{"compound": "lanthanum monosilicide (LaSi)", "space_group": "Cmcm", "system": "Zr dopant on a La site (15-fold site), 6.25% Zr doping", "method": "PBE", "density of states within about 0.4 eV of the Fermi level [states/eV per atom]": 0.697}